According to RPBE//r2SCAN+rVV10, HF-dosed m-HfO2(-111), initially clean, at an uptake of 10.7 HF nm⁻² (1.31 nm² supercell) (remark: a rebuilt layer, which a real surface needn't reach) has a change in the vacuum level from the unmodified surface, with potentials aligned deep in the slab of 0.55 eV. At the RPBE//r2SCAN+rVV10 level, Si(100)-p(2×2) + 10.2 Cl/nm², adsorbed on the bare buckled-dimer surface (1.18 nm² supercell) (remark: a rebuilt layer, which a real surface needn't reach; r2SCAN+rVV10 missed its lab check on level shifts) shows a change in the vacuum level from the unmodified surface, with potentials aligned deep in the slab of 0.73 eV. According to r2SCAN+rVV10, SiO2(0001) (α-quartz, initially bare, Si-O-Si terminated) after O → 2 Cl substitution at 1.4 sites/nm² (1.44 nm² supercell) (remark: a rebuilt layer, which a real surface needn't reach) has a change in the vacuum level from the unmodified surface, with potentials aligned deep in the slab of 0.05 eV. According to RPBE//r2SCAN+rVV10, rearranged, initially bare β-Si3N4(0001) with 1.3 N/nm² each replaced by 3 Cl (1.50 nm² supercell) (remark: a rebuilt layer, which a real surface needn't reach) has a change in the vacuum level from the unmodified surface, with potentials aligned deep in the slab of 0.31 eV. At the HSE06//r2SCAN+rVV10 level, AlN(10-10), with one NH2 on each top Al and one H on each top N, after replacing 2.2 NH2 per nm² by F (0.93 nm² supercell) shows a change in the vacuum level from the unmodified surface, with potentials aligned deep in the slab of 0.62 eV. At the RPBE//r2SCAN+rVV10 level, Si0.5Ge0.5(100), with OH on each dimer's Si and H on its Ge, on alternate sides of the row, after replacing 0.8 OH per nm² by Cl (1.23 nm² supercell) (remark: one random arrangement of the alloy; r2SCAN+rVV10 missed its lab check on level shifts) shows a change in the vacuum level from the unmodified surface, with potentials aligned deep in the slab of 0.52 eV. According to rev-vdW-DF2//r2SCAN+rVV10, a rearranged form of amorphous Al2O3 with OH, after replacing 0.9 OH per nm² by F (1.11 nm² cell) (remark: one patch of a glass that a learned potential made) has a change in the vacuum level from the unmodified surface, with potentials aligned deep in the slab of 0.17 eV. At the r2SCAN+rVV10 level, hydroxylated anatase TiO2 (001) (4.7 terminal OH nm⁻²) loaded with 4.7 HF nm⁻² (1.28 nm² supercell) (remark: a rebuilt layer, which a real surface needn't reach) shows a change in the vacuum level from the unmodified surface, with potentials aligned deep in the slab of -0.40 eV. At the rev-vdW-DF2//r2SCAN+rVV10 level, initially bare wurtzite ZnO(10-10), after replacing 4.5 O per nm² by S (1.34 nm² cell) shows a change in the vacuum level from the unmodified surface, with potentials aligned deep in the slab of 0.57 eV.